Computed values

Task: estimate the r²SCAN result for ZnCo4Fe2Si [P4/nmm] (2/2 superlattice).
Answer: calculated bandgap 0.00 eV

Task: estimate the r²SCAN+SOC result for LuY [P-3m1] (2/2 superlattice).
Answer: calculated bandgap 0.00 eV